{"formula": "Cl substituting for Si at the metastable form of the coincidence interface of C54 TiSi2(001) with N-terminated wurtzite AlN(000-1)", "case": "area per solute 0.79 nm², commensurate at 4:9 surface cells, twist angle of 0.1°, in-plane strains of 2.5% and 1.9% in AlN, lattice axes labelled a < b < c", "xc": "r2SCAN", "remark": "this method missed its lab check; an idealized interface, with no sites tried inside the AlN; the clean interface may be only metastable; the conductor would break within itself first", "Rice-Wang change in cleavage work per impurity atom (negative when embrittling), impurity left on the TiSi2 side of the cleaved interface [eV]": -1.80, "solute-induced change in the work of separation per unit area, with the solute left on the TiSi2 fracture surface [J m-2]": -0.37}
{"formula": "Cu(PF3)⁻ formation by electron attachment to gas-phase CuCl(PF3) with loss of a neutral chlorine atom", "xc": "PBE0-D3(BJ)//ωB97X-D3(BJ)", "remark": "not checked against measurements", "0 K thermochemical threshold energy [eV]": 3.54}
{"formula": "a-InZnO (In:Zn = 1:5)", "case": "O atom (neighbours Zn at 1.82 Å (which has 3 O), Zn at 1.96 Å (4 O), Zn at 1.99 Å (5 O); 2.85 Å from the defect) with the most spin in its sphere at an O vacancy (charge +1; the missing O was bonded to 1 In and 4 Zn; nearest metals Zn at 2.0 Å, Zn at 2.0 Å, Zn at 2.0 Å, In at 2.5 Å and Zn at 2.7 Å)", "xc": "LAK on r2SCAN geometries", "remark": "a learned potential made the glass; it may ionize in a larger cell; this form is never the stable one in HSE06", "local s spin magnetization inside the PAW sphere [electrons]": 0.005, "p-electron spin moment of the atom within its PAW sphere [electrons]": 0.088}
{"formula": "alpha-Al2O3", "sg": "R-3c", "case": "F on O's site next to N on O's site, in its lowest form at each charge", "xc": "HSE06", "remark": "not checked against measurements", "change in defect formation energy at -1.5% volumetric strain under hydrostatic deformation, charge state 0 [meV]": 96, "change in defect formation energy at +1.5% volumetric strain under hydrostatic deformation, charge state 0 [meV]": -96, "E_form(ε_biax = -2%) − E_form(ε_biax = 0), (001) plane, q = 0 [meV]": 192, "E_form(ε_biax = +2%) − E_form(ε_biax = 0), (001) plane, q = 0 [meV]": -200, "ΔE_form (-1% strain, uniaxial stress ∥ [100], q = 0, most stable orientation) [meV]": 7, "ΔE_form (+1% strain, uniaxial stress ∥ [100], q = 0, most stable orientation) [meV]": -61}
{"formula": "reactant complex (RC) of the protolysis BCl3(g) + (CH3)2NNH2(g) → BCl2NHN(CH3)2(g) + HCl(g)", "case": "spin singlet", "xc": "PBE0-D3(BJ)//ωB97X-D3(BJ)", "remark": "not checked against measurements", "H − H(separated reactants) at 298 K [kJ mol⁻¹]": -116.2}
{"formula": "Ge at the Σ5 (210)[001] symmetric tilt grain boundary in bcc Mo", "case": "one solute atom per 0.89 nm²", "xc": "PBEsol", "remark": "only its sign in r2SCAN was checked against measurements", "change in ideal work of separation per segregant atom, Rice-Wang thermodynamic model, segregant remaining at its as-fractured site (negative if embrittling) [eV]": -1.23}
{"formula": "Ir(111) with a quarter monolayer of O adsorbed at fcc hollows in a (2×2) pattern", "case": "Mo atom (in C5MoO5; bonded to 3 C and 2 O, and to 3 Ir of the surface) of reacted Mo(CO)6 (split into C5MoO5 (on Ir and O) and CO (on Ir)), adsorption density 0.98 nm⁻²", "xc": "r2SCAN+rVV10", "remark": "other products may be lower", "vertical position with respect to the top non-H surface atom prior to adsorption [Å]": 1.2}
{"formula": "InGaZnO4", "sg": "P2/m", "case": "Se on O's site, with its cations ordered, on the O site with 1 Ga + 3 In neighbours at a mean 2.15 Å, net spin 0 μB at charge +4 and 1 μB at charge +3", "xc": "HISS", "remark": "it has rearranged away from the named sites; one charge is never the lowest (negative U); an unsure charge correction; from an extrapolated curve; such values missed their lab check", "Franck–Condon relaxation energy in charge state +3 after a vertical transition from charge state +4 [eV]": 1.74, "Huang–Rhys factor for lattice relaxation after the charge-state change +4 → +3, evaluated in charge state +3": 68}